1. alpha-Al2O3 in R-3c, vacancy of Al next to interstitial H, charge -1, spin 1/2, about C1 symmetry, nucleus: O with 4 Al at 1.86 to 2.08 Å, 2.29 Å from the atom with the most spin: r2SCAN on HSE06 geometries (remark: in a test radical the isotropic part was over 25% off the all-electron value) isotropic ¹⁷O hyperfine constant A_iso -37.5 MHz, axial component of the ¹⁷O hyperfine tensor, (A∥ − A_iso)/2 -25.3 MHz
2. CH3O adsorbed on Ir(111) precovered with 11.6 F per nm², 1.03 nm² cell: rev-vdW-DF2 (remark: this method missed its lab check on clean surfaces) E_f [CH4(g)/H2O(g)/H2(g) reference] 0.41 eV, shift in adsorption energy vs. the clean surface (positive if weaker) -0.72 eV
3. reaction Mo(N(CH3)2)4* → Mo(N(CH3)2)3* + N(CH3)2* on Mo(110): harmonic transition-state theory on optB88-vdW//rev-vdW-DF2 (remark: the same calculation in rev-vdW-DF2 missed its lab check on barriers) base-10 logarithm of the forward reaction rate constant in s⁻¹ at 200 °C 12.5, base-10 logarithm of the forward reaction rate constant in s⁻¹ at 300 °C 12.6, base-10 logarithm of the forward reaction rate constant in s⁻¹ at 400 °C 12.6, log10 of the reverse rate constant in s⁻¹ at 300 °C, per site at unit coverages -2.5, log10 of the reaction probability per gas-surface collision at 300 °C 0.0
4. gas-phase ion-pair formation e⁻ + NHMe → CH2=NH⁺ + H⁻ + e⁻, parent molecule: methylaminyl radical: ωB97M-V//ωB97X-D3(BJ) (remark: not checked against measurements) thermochemical threshold at 0 K 10.37 eV
5. amorphous InGaZnO4 generated with a cooling rate of 3 K/ps, Ga atom (bonded to 4 O at 1.83 to 1.89 Å), defect-free, melt-quenched sample 8: r²SCAN (remark: such values missed their lab check; a learned potential made the glass) ⁷¹Ga NMR quadrupolar coupling parameter C_Q -18.9 MHz, EFG tensor asymmetry 0.19
6. amorphous RuO2 film on Ru(0001) bearing 3.8 OH/nm² (model of the native oxide on Ru), reaction O-H* + HfCl4 → O-HfCl3* + HCl, 1.57 nm² surface unit cell: r2SCAN+rVV10 (remark: a structure isn't fully relaxed; one patch of a glass that a learned potential made) QTAIM charge of the reacting H atom at the transition state 0.41 e, QTAIM charge of the reacting Hf atom at the transition state 2.52 e, QTAIM charge of the reacting Cl atom at the transition state -0.39 e
7. the gas-phase ion-pair formation e⁻ + SiCl2I → SiCl2⁺ + I⁻ + e⁻: B2GP-PLYP-D3(BJ)//ωB97X-D3(BJ) (remark: not checked against measurements) thermochemical threshold at 0 K 8.04 eV
8. monoclinic HfO2 in P21/c, Fe on Hf's site, charge -1, spin 5/2, about C1 symmetry, nucleus: Hf with 7 O at 2.02 to 2.26 Å, 3.81 Å from the atom with the most spin: r2SCAN on HSE06 geometries (remark: hardly checked against measurements for such a metal; the isotropic part lacks core polarization) ¹⁷⁷Hf Fermi contact hyperfine interaction 4.96 MHz, axial part (A∥ − A_iso)/2 of the ¹⁷⁷Hf hyperfine tensor 0.35 MHz